Calculated properties

| Crystal | Space group | System | Method | Remark | Formation energy E_f [eV] |
|---|---|---|---|---|---|
| Y2TaNbO8 | No. 5 | v_O⁰ (site 2 of 4), pure-element reservoirs, 24-atom supercell | DFT-PBE | - | 5.85 |
| GaAl3B2As6 | No. 8 | v_As⁰ (site 2 of 6), pure-element reservoirs, 36-atom supercell | PBE+D4 | doubtful: it includes the strain energy of another functional's geometry | 3.01 |